First-principles data

HF/H3O⁺ cleavage of the Si–H bond of the silicon model cluster Si(SiH3)F2–H in water, 3 more waters included explicitly, 1 mol dm⁻³ etchant with its components already associated, proceeds associatively by PBE0-D3(BJ)/SMD//B3LYP-D4 (remark: this method missed its lab check; the change with temperature is unreliable) -> base-10 logarithm of the per-bond Eyring rate in s⁻¹ at 80 °C and a pre-associated etchant concentration of 1 mol L⁻¹ 1.8